formula; symmetry; case; theory; remark; γ_surf [J/m²]; measured
AlGaInN3 (11-20) surface; P3m1, No. 156; 9.9 Å thick film; PBE+D3; doubtful: it includes the strain energy of another functional's geometry; 1.65; -
W4Ti (100) surface; C2/m, No. 12; 6.5 Å thick film; AM05; doubtful: it includes the strain energy of another functional's geometry; 3.88; -
NiCoPtAl3; P4mm; (110) surface, 4.1 Å film; GGA-PBE; -; 1.69; -
rutile-type magnesium hydride (001) surface; -; 6.0 Å thick film; PET-MAD-S 1.6 (machine-learned potential); -; 0.75; -
hexagonal Laves phase Os2Zr (10-10) surface; -; 9.0 Å thick film; GGA-PBEsol; -; 3.01; -
PtTe2; P-3m1; (11-20) surface, 8.1 Å film; GGA-PBE; -; 0.68; -
ZnMgHF3 (110) surface; Cmcm, No. 63; 13.5 Å thick film; GGA-PBE; doubtful: it includes the strain energy of another functional's geometry; 0.65; -
Zn2MgO3 (010) surface; Imm2, No. 44; 14.7 Å thick film; r²SCAN; -; 1.17; -
niobium phosphide (NbP); I41md, No. 109; (110) facet, 5.9 Å thick film; PW91; doubtful: it includes the strain energy of another functional's geometry; 2.14; -
ZnO; P42/mnm; (100) surface, 5.6 Å film; PET-OMat-S+D3(BJ) (machine-learned potential); -; 0.78; -
Al4GaP3As2 (11-20) surface; R3m, No. 160; 7.9 Å thick film; GGA-PBEsol; -; 0.86; -
GaAlSb2; Cm; (010) surface, 11.2 Å film; PET-MAD-S 1.6 (machine-learned potential); -; 0.34; -
monoclinic zirconium dioxide (001) surface; -; 5.2 Å thick film; MACE-MPA-0 (machine-learned potential); -; 0.92; ZrO2 (monoclinic, P21/c): mean surface energy = 3.4 J/m² (surface enthalpy, anhydrous surface, averaged over facets, calorimetry on nanoparticles)
CaMg2Sb2; P-3m1; (0001) surface, 15.2 Å film; RPBE; doubtful: it includes the strain energy of another functional's geometry; 0.47; -
MnP-type rhodium germanide (001) surface; -; 16.1 Å thick film; CHGNet 0.3.0 (machine-learned potential); -; 0.79; -
NiCoFe2 (110) surface; P4/mmm, No. 123; 6.2 Å thick film; MACE-MPA-0 (machine-learned potential); -; 2.10; -
WN; P63mc; (10-10) surface, 10.1 Å film; PET-OMat-S (machine-learned potential); -; 0.90; -
Al4Li5 (10-10) surface; P-3m1, No. 164; 3.8 Å thick film; GGA-PBEsol; -; 0.86; -
AuCuSb2; P-3m1; (10-10) surface, 7.4 Å film; GGA-PBE; doubtful: it includes the strain energy of another functional's geometry; 0.26; -
PbFeRu2 (110) surface; Fm-3m, No. 225; 11.0 Å thick film; GGA-PBE; doubtful: it includes the strain energy of another functional's geometry; 1.31; -
Ru2WTi (110) surface; P4/mmm, No. 123; 12.5 Å thick film; r²SCAN; doubtful: it includes the strain energy of another functional's geometry; 2.58; -
MoWSi4 (110) surface; P4/mmm, No. 123; 6.8 Å thick film; optB88-vdW; doubtful: it includes the strain energy of another functional's geometry; 2.30; -
cupric oxide (CuO); P42/mmc, No. 131; (101) facet, 12.8 Å thick film; PET-OMat-S (machine-learned potential); -; 0.67; -
γ-Nb4N3 (100) surface; I4/mmm, No. 139; 10.9 Å thick film; PET-OMAD-S (machine-learned potential); -; 1.44; -
PdNiSi2 (100) surface; Pmn21, No. 31; 10.2 Å thick film; GGA-PBEsol; -; 1.79; -
manganese disilicide (MnSi2); I4/mcm, No. 140; (101) facet, 9.0 Å thick film; GGA-PBE; doubtful; 1.69; -
Al5Ni2 (11-20) surface; R-3m, No. 166; 7.1 Å thick film; EAM (force field); -; 1.35; -
AlGa2As3 (100) surface; Imm2, No. 44; 8.0 Å thick film; r²SCAN; -; 0.76; -
Al2In3AsSb4 (11-20) surface; R3m, No. 160; 6.7 Å thick film; PET-OMat-S (machine-learned potential); -; 0.39; -
NiTiGe (100) surface; Pnma, No. 62; 9.3 Å thick film; GGA-PBEsol; -; 2.53; -
MnP-type PtGe; Pnma; (010) surface, 7.5 Å film; GGA-PBE; -; 1.12; -
titanium dioxide-B (100) surface; -; 11.8 Å thick film; GGA-PBEsol; doubtful: it includes the strain energy of another functional's geometry; 0.79; TiO2 (rutile, P42/mnm): mean surface energy = 2.2 J/m² (surface enthalpy)